First-principles data

At the HSE06 hybrid DFT level, HfScCoNi (Amm2) shows a mean atomic volume of 15.8 Å^3/atom.

Experimentally, PbNb2O6 (phase not stated) has a refractive index of 2.4 (at 671 nm, least principal value). According to r2SCAN meta-GGA, PbNb2O6 (C2/m) has a lowest optical-branch frequency at the BZ center (negative for an imaginary mode) of 51.19 cm^-1, an orientationally averaged electronic relative permittivity ε_r,∞ of 4.782 and a direction-averaged n(0) of 2.187.